Computed values

## N2H4 adsorbed on Mo(321) precovered with 1.2 C6H6 per nm², 1.67 nm² cell
rev-vdW-DF2 results
remark: this method missed its lab check on clean surfaces; the clean surface's cell may differ in width
change in adsorption energy from the clean surface (positive if weaker): 0.13 eV

## I(ads) on Ru(0001) carrying 1.3 preadsorbed hfac ligands per square nanometre, 1.59 nm² cell, hfac: hexafluoroacetylacetonate
RPBE//rev-vdW-DF2 results
remark: the same calculation in rev-vdW-DF2 missed its lab check on clean surfaces; the clean surface's cell may differ in width
change in adsorption energy from the clean surface (positive if weaker): -0.01 eV

## atomic N on Rh (111) pre-dosed with Me-amd at 2.5 nm⁻², 1.57 nm² cell, Me-amd: N,N'-dimethylacetamidinate
rev-vdW-DF2 results
remark: this method missed its lab check on clean surfaces; the clean surface's cell may differ in width
change in adsorption energy from the clean surface (positive if weaker): -0.02 eV

## OH adsorbed on Ir(111) precovered with 1.9 (Cp) per nm², 1.61 nm² cell
optB88-vdW//rev-vdW-DF2 results
remark: the same calculation in rev-vdW-DF2 missed its lab check on clean surfaces; the layer has a lower arrangement that the search missed; the clean surface's cell may differ in width
change in adsorption energy from the clean surface (positive if weaker): -0.12 eV